Computed values

compound  system  method  remark  energy of the highest occupied electronic state of the slab with respect to the vacuum level [eV]  LUMO energy of the slab relative to the vacuum level [eV]
amorphous HfO2 with 6.7 OH per nm²  full inhibitor layer of benzotriazole (bound by benzotriazole + OH* → C6H4N3* + H2O), 1.19 nm² cell, 4.2 molecules per nm²  r²SCAN+rVV10  one patch of a glass that a learned potential made  -5.12  -2.24